DFT results

TASK predicts that an O vacancy with added N near the interface of monoclinic HfO2(001) on amorphous SiO2 (0.2 Å from interface 1 in m-HfO2) (remark: one site in one model; includes a wider rearrangement of the stack; the same calculation in HSE06 missed its lab check) has a (+3/+2) charge transition level above the VBM of monoclinic HfO2 of 1.16 eV, a (+2/+1) charge transition level above the VBM of monoclinic HfO2 of 1.53 eV and a (+1/-1) charge transition level above the VBM of monoclinic HfO2 of 2.11 eV.